Computed values

We ran SOGGA on V3WCo4Ge4 [Pm] (remark: doubtful: it includes the strain energy of another functional's geometry) and found that its energy of mixing ΔE_mix (reference states: VCoGe and WCoGe, both in space group Pnma) is -5.573 meV per atom.